{"compound": "gaseous Ru(CO)4(NCMe)", "system": "name: (acetonitrile)tetracarbonylruthenium", "method": "r2SCAN-D4//ωB97X-D3(BJ)", "remark": "not checked against measurements; the ion may have a lower form", "AEA to a weakly bound anionic complex of fragments [eV]": 1.61}
{"compound": "gaseous Mo(O)EtCl", "system": "name: chloro(ethyl)oxomolybdenum", "method": "r2SCAN-D4//ωB97X-D3(BJ)", "remark": "not checked against measurements; a ground state's spin is unsure; this method's vertical and adiabatic electronic energies are in an impossible order, so at least one is poor", "adiabatic electron affinity (anion optimises to a rearranged structure) [eV]": 2.52}
{"compound": "gaseous C2F5CH=CH2", "system": "name: 3,3,4,4,4-pentafluoro-1-butene", "method": "CCSD(T)//ωB97X-D3(BJ)", "remark": "not checked against measurements; the ion is at best metastable; a dipole-bound anion wouldn't show in this basis", "adiabatic EA with a considerably stretched optimized anion [eV]": -0.30}
{"compound": "gaseous FeO", "system": "name: iron monoxide", "method": "ωB97M-V//ωB97X-D3(BJ)", "remark": "spin-contaminated", "electron affinity E(optimized neutral) − E(optimized anion) [eV]": 1.58}
{"compound": "gaseous In(NMe3)", "system": "name: (trimethylamine)indium", "method": "CCSD(T)//ωB97X-D3(BJ)", "remark": "not checked against measurements", "AEA to a weakly bound anionic complex of fragments [eV]": 0.04, "VDE of the anion (dissociated into weakly bound fragments) [eV]": 0.40}
{"compound": "gaseous Sc(NEtMe)2", "system": "name: bis(ethylmethylamido)scandium", "method": "ωB97M-V//ωB97X-D3(BJ)", "remark": "not checked against measurements", "electron affinity E(optimized neutral) − E(optimized anion) [eV]": 0.60}
{"compound": "gaseous TaOI", "system": "name: iodooxotantalum", "method": "ωB97M-V//ωB97X-D3(BJ)", "remark": "not checked against measurements; a ground state's spin is unsure; lacks much of the ion's spin-orbit lowering", "electron affinity E(optimized neutral) − E(optimized anion) [eV]": 2.00}
{"compound": "gaseous GeH3(hmds)", "system": "name: (bis(trimethylsilyl)amino)germane", "method": "PBE0-D3(BJ)//ωB97X-D3(BJ)", "remark": "not checked against measurements; the ion is at best metastable", "electron affinity E(optimized neutral) − E(optimized anion) [eV]": -0.44, "anion vertical electron detachment energy (VEDE) [eV]": 1.68}